Computed values

formula	case	method	remark	shift of the vacuum level from the unmodified surface, relative to the potential deep in the slab [eV]
a rearranged form of bare β-Si3N4(0001), after replacing 0.7 N per nm² by 3 Br each	1.50 nm² cell	RPBE//r2SCAN+rVV10	a rebuilt layer, which a real surface needn't reach	0.16
GaN(10-10) (initially clean) + 6.1 HBr(ads) per nm²	0.99 nm^2 surface supercell	RPBE//r2SCAN+rVV10	-	1.49